Simulation summary

According to DFT-HSE06, Ta on Zr's site in monoclinic ZrO2 [P21/c] (charge 0, spin 1/2, about C1 symmetry, nucleus: Zr with 7 O at 2.06 to 2.27 Å, 3.47 Å from the atom with the most spin) (remark: hardly checked against measurements for such a metal; the isotropic part is numerically unsure by about 3 MHz; the isotropic part lacks core polarization) has an A(⁹¹Zr) principal value (smallest in magnitude) of -3.46 MHz, an intermediate-magnitude principal value of the ⁹¹Zr hyperfine tensor of -3.53 MHz and a ⁹¹Zr principal hyperfine coupling constant of largest magnitude of -4.79 MHz. At the DFT-HSE06 level, N_O–N_O in hafnium zirconate [Pc] (polar orthorhombic phase, Hf and Zr in alternate (001) planes, charge +1, spin 1/2, on the O site with 1 Hf and 2 Zr at a mean 2.11 Å and the O site with 1 Hf and 2 Zr at a mean 2.11 Å, about C1 symmetry, nucleus: Zr with 5 O at 2.05 to 2.22 Å and 2 N at 2.06 to 2.20 Å, 2.06 Å from the atom with the most spin) (remark: the isotropic part is numerically unsure by about 3 MHz; the isotropic part lacks core polarization) shows an A(⁹¹Zr) principal value (smallest in magnitude) of 4.65 MHz, an intermediate-magnitude principal value of the ⁹¹Zr hyperfine tensor of 9.29 MHz and a ⁹¹Zr principal hyperfine coupling constant of largest magnitude of 10.4 MHz.